Calculated properties

TaCo2Al in Fm-3m, Au substituting for Co, 1 in 16; r²SCAN; substitution energy E_sub 1.4 eV